| compound | space group | case | theory | remark | result |
|---|---|---|---|---|---|
| BCl₃ adsorbed on Ge(110)-(1×1)-H with monolayer H termination of the top Ge atoms | - | undissociated, 0.74 molecules/nm² | r2SCAN+rVV10 | - | nearest nonbonded approach of adsorbate B to surface H 2.56 Å; largest change in d(B–Cl) from the free to the adsorbed molecule 0.003 Å |
| O vacancy with 2 N in place of 2 O beside it near the interface of orthorhombic Hf0.5Zr0.5O2(100) on amorphous SiO2 | - | 0.3 Å from interface 1, on the orthorhombic Hf₀.₅Zr₀.₅O₂ side | HSE | one site in one model; this method missed its lab check | isotropic N-14 hyperfine coupling constant of the atom with the largest spin density, charge state +3 41.6 MHz |
| gaseous SeOF2 | - | name: difluorooxoselenium | binary-encounter-Bethe (BEB) theory on G0W0 levels//ωB97X-D3(BJ) | not checked against measurements | total electron impact ionisation cross-section at 15 eV 0.255 Å²; total electron impact ionisation cross-section at 20 eV 1.32 Å²; total electron impact ionisation cross-section at 30 eV 3.48 Å²; total electron impact ionisation cross-section at 50 eV 5.76 Å²; total electron impact ionisation cross-section at 70 eV 6.65 Å²; total electron impact ionisation cross-section at 100 eV 6.97 Å² |
| amorphous In-Zn oxide (In:Zn = 1:2) | - | Zn atom (bonded to 4 O at 1.88 to 2.28 Å), defect-free, quenched sample 6 | HSE06 on r2SCAN geometries | such values missed their lab check; a learned potential made the glass | ⁶⁷Zn quadrupolar coupling constant C_Q 33.8 MHz |
| B/P co-doped amorphous silica (3 B and 2 P per 14 Si, Si₂₈B₆P₄O₇₅ supercell) | - | reaction B-O + CH3OH → B-OCH3 + H-O of one molecule with one B-O bond, for one 1.38 Å B–O bond chosen for a low-energy transition state, attacked B bonded to 3 O, leaving O bonded to 1 B and 1 Si with a bond angle of 127° | r2SCAN+rVV10 | this method missed its lab check on reaction energies; the glass is a bond-switching model | reaction Gibbs energy at 25 °C and 1 bar partial pressure of each gas -0.13 eV; reaction Gibbs energy at 400 °C and 1 bar partial pressure of each gas 0.49 eV; reaction Gibbs energy at 900 °C and 1 bar partial pressure of each gas 1.27 eV |
| clean (0001) surface of ruthenium | - | band of the antisymmetric N-C stretch of CH3 bonded to N (mixed with the rock of CH3 bonded to N; one mode per cell) at the reacting site before the step SiMe3* → SiMe2* + Me* (earlier: SiMe3(NMe2) dissociates at its bond to NMe2), in-plane cell area of 1.0 nm² | rev-vdW-DF2 | such values missed their lab check in r2SCAN+rVV10 | harmonic vibrational wavenumber ν̃ 1107 cm-1 |
| HfO₂:Ce (Pca2₁, Ce on 12.5% of cation sites) | - | (001) thin film, in-plane biaxial strain 0%, one Hf₂₈Ce₄O₆₄ quasirandom supercell, homogeneous ferroelectric switching along the Pbcm path in which O²⁻ penetrates the cation planes | r2SCAN+rVV10 | - | transition-state volume per cation 33.37 Å3; calculated band gap E_g (at the transition state) 2.22 eV |
| a-InGaZnO₄ (cooling rate 270 K/ps) | - | O atom (bonded to 1 In and 2 Ga; 2.39 Å from the defect) at an O vacancy with one H 3.0 Å away (charge -1; as H on metal; the missing O was bonded to 1 In, 1 Ga and 1 Zn; the metals nearest to the vacant site are Zn at 1.6 Å, In at 2.0 Å, Ga at 2.5 Å, Zn at 3.1 Å and Zn at 3.5 Å) | LAK on r2SCAN geometries | such values missed their lab check; a learned potential made the glass; it may ionize in a larger cell; metals trap two of the electrons, and in HSE06 such forms are almost never as stable as charge +1; includes a lasting rearrangement of the glass | ¹⁷O quadrupole coupling constant (C_Q) 5.71 MHz |
| gas-phase protonolysis Ti(CH₃CH(CH₃)O)4 + CH₃OH → Ti(CH₃CH(CH₃)O)3(CH₃O) + CH₃CH(CH₃)OH | - | - | PW6B95-D3(BJ)//ωB97X-D3(BJ) | the same calculation in ωB97M-V missed its lab check on transition metals' reaction enthalpies | ΔH_rxn at 298 K 4.8 kJ mol⁻¹ |
| α-Al2O3 | R-3c | Hf on Al's site next to a vacancy of Al, charge +1, spin 3/2, about C1 symmetry, nucleus: Al with 6 O at 1.83 to 1.96 Å, 3.71 Å from the atom with the most spin | HSE | the ground state is unsure | ²⁷Al quadrupolar coupling constant -2.96 MHz; η 0.58; Voronoi atomic spin population ρ -0.009 electrons; spin-up minus spin-down s occupation in the atom's PAW sphere -0.004 electrons; atomic p spin population ρ_p (PAW sphere) -0.007 electrons; integrated d spin density inside the atomic PAW sphere -0.001 electrons |
| the reaction CH3C(CH2)N* → CH3CN* + CH2* on Si-terminated CoSi2(111) precovered with 16.1 Si per nm² | - | 1.12 nm² cell | r2SCAN+rVV10//rev-vdW-DF2 | the same calculation in rev-vdW-DF2 missed its lab check on clean surfaces' barriers | barrier height from the adsorbed reactant to the transition state 2.04 eV; reverse reaction barrier with respect to separately adsorbed products 0.66 eV; difference in gas-referenced transition-state energy between the covered and clean surfaces (covered − clean) 0.92 eV |
| fourth intermediate in the aqueous cleavage of the Si-N bond of Si(NH2)3-N(SiH3)2 (a cluster model of silicon nitride) by HF with H3PO4 | - | 3 further explicit waters, etchant at 1 mol/L, its parts already together, associative path; at this point: adduct | B3LYP-D4/C-PCM | - | Si–N distance to the leaving group 1.725 Å; Si–O bond distance (new bond) 1.639 Å; angle between the newly formed bond and the leaving-group bond 115 degrees |
| amorphous indium gallium zinc oxide with an atomic ratio of In:Ga:Zn = 1:3:6 | - | Zn atom (bonded to 4 O; 3.72 Å from the defect) at an O vacancy holding two H (charge 0; as two H on metals; the missing O was bonded to 3 In and 1 Zn; nearest metals Zn at 2.3 Å, In at 2.3 Å, In at 2.4 Å, In at 2.5 Å and In at 3.0 Å) | LAK on r2SCAN geometries | such values missed their lab check; a learned potential made the glass | ⁶⁷Zn quadrupolar coupling constant C_Q -23.3 MHz |
| (101) surface of α-cristobalite SiO₂ with 4.9 Q³ silanols/nm² | - | band of the O-H stretch of hydrogen-bonded OH bonded to Hf and Si (one mode per cell) at the reacting site before the step O-HfCl3* + tBuOH → O-HfCl2(OtBu)* + HCl (earlier: HfCl4 binds at O-H and loses Cl as HCl), in-plane cell area of 1.6 nm² | GGA-PBEsol | such values missed their lab check in r2SCAN+rVV10 | harmonic vibrational wavenumber ν̃ 3267 cm-1 |
| fragmentation of surface-bound SiI₃CH₂CHCH₂ into CH₂CHCH₂ and SiI₃ adsorbates on NiSi(010) (Ni and Si in the terminating layer, unit cell edges b < a < c) | - | - | RPBE//rev-vdW-DF2 | only an estimate, as no saddle converged | barrier height from the adsorbed reactant to the transition state 0.91 eV; E_TS − E(gas-phase reactant) 0.37 eV |
| HfZrO4 | Pc | C on O's site next to Si on Hf's site, polar orthorhombic phase, Hf and Zr in alternate (001) planes, charge +1, spin 1/2, on the O site with 2 Hf and 1 Zr at a mean 2.11 Å, about C1 symmetry, nucleus: Zr with 7 O at 2.02 to 2.87 Å and 1 C at 2.45 Å, 2.45 Å from the atom with the most spin | HSE | the isotropic part lacks core polarization | anisotropic component (A∥ − A_iso)/2 of the ⁹¹Zr hyperfine tensor 0.78 MHz |